First-principles data

[PBEsol ΔSCF on r2SCAN geometries] amorphous HfO₂ capacitor with TiN(001) electrodes, Hf atom (bonded to 7 O at 2.05 to 2.81 Å and 1 N at 2.82 Å; bonded to the added O; 2.8 Å into the amorphous HfO2 from the electrode's outer plane) at interstitial O (1.7 Å into the amorphous HfO2 from the electrode's outer plane) in a stack (remark: atoms' shifts narrowly missed their lab check; one small model of the interface; the stack has a lower, rebuilt form; includes a wider rearrangement of the stack; atoms move off their sites; without the defect, a final state screened by an electron from the metal, up to 1 eV under the poorly screened one; the frozen core made Hf's shifts 21% too large in test molecules): ΔBE (Hf 4f, same atom, with defect minus without) = 0.97 eV, initial-state part of the defect-induced Hf 4f BE shift (same atom, with vs. without the defect) = 0.55 eV, final-state term of ΔEB(Hf 4f) relative to the same atom in the defect-free model = 0.42 eV
[PBEsol ΔSCF on HSE06 geometries] amorphous SiO₂ with an amorphous HfO₂ overlayer, Hf atom (bonded to 1 H at 1.93 Å and 6 O at 1.96 to 2.42 Å; bonded to the added H; 1.4 Å into the amorphous HfO2 from the interface) at interstitial H (charge -1; 3.0 Å into the amorphous HfO2 from the interface) in a stack (remark: atoms' shifts narrowly missed their lab check; one small model of the interface; the frozen core made Hf's shifts 21% too large in test molecules): Hf 4f binding energy shift relative to the average inside the defect-free amorphous HfO₂ = -0.33 eV, initial-state component of the Hf 4f binding-energy shift, referenced to the average peak position inside the pristine a-HfO₂ = -0.37 eV, Hf 4f CLS, screening part (ref. mean line inside defect-free a-HfO₂) = 0.04 eV
[r2SCAN ΔSCF] ordered Hf₀.₅Zr₀.₅O₂ (Pc), Hᵢ-Oᵢ associate, polar orthorhombic phase, Hf and Zr in alternate (001) planes, charge -3, atom: Hf with 8 O at 2.07 to 2.35 Å, 2.1 Å from the defect (remark: such values missed their lab check, which had only other elements; the frozen core may make Hf's shifts 10 to 20% too large): Hf 4f core-level shift relative to the perfect crystal = -0.74 eV, initial-state component of the hafnium 4f XPS chemical shift, referenced to the defect-free host = -0.69 eV, final-state contribution to the Hf 4f core-level shift relative to the perfect crystal = -0.05 eV
[PBEsol ΔSCF on r2SCAN geometries] monoclinic HfO₂ (P2₁/c), Zr_Hf-Hᵢ associate, charge +1, atom: Hf with 7 O at 2.07 to 2.18 Å and 1 H at 2.35 Å, 2.4 Å from the defect (remark: such values missed their lab check, which had only other elements; the frozen core may make Hf's shifts 10 to 20% too large): Hf 4f core-level shift relative to the perfect crystal = 0.34 eV